Simulation summary

With DD-PBE0 on HSE06 geometries, we obtain for the As-vacancy pair (AsSi–VC) in 4H-SiC (4H polytype, charge +2, spin 1/2, on the hexagonal site of C and the hexagonal site of Si, about C3v symmetry, nucleus: Si with 3 C at 1.84 to 1.85 Å, 3.18 Å from the atom with the most spin, mean of 3 alike) a Voronoi spin population of the atom of 0.114 electrons.
With DFT-HSE06, we obtain for Mn at a substitutional site (MnSi) in Si (charge -1, spin 2, about Cs symmetry, nucleus: Si with 3 Si at 2.33 to 2.36 Å and 1 Mn at 2.47 Å, 2.47 Å from the atom with the most spin) (remark: may be spin-contaminated) a Voronoi spin population of the atom of -0.219 electrons, an atomic s spin population ρs (PAW sphere) of -0.022 electrons, a p-orbital spin population in the atom's PAW sphere of -0.110 electrons and a d-orbital spin population in the atom's PAW sphere of 0.007 electrons.
With r2SCAN on HSE06 geometries, we obtain for the N-H pair (N_{O}–H_{i}) in monoclinic HfO2 [#14] (charge -1, spin 1/2, on the O site with 3 Hf at a mean 2.08 Å, about C1 symmetry, nucleus: Hf with 7 O at 2.02 to 2.26 Å, 3.31 Å from the atom with the most spin) (remark: this charge is never the stable one) a Voronoi spin population of the atom of 0.072 electrons.
Calculations on Zr incorporated on the Si sublattice (ZrSi) in alpha-quartz SiO2 (charge -1, spin 1/2, about C2 symmetry, nucleus: Si with 4 O at 1.58 to 1.63 Å, 3.21 Å from the atom with the most spin, mean of 2 alike) with DD-PBE0 on HSE06 geometries (remark: a lower, rearranged state exists) yield a Voronoi spin population of the atom of 0.006 electrons.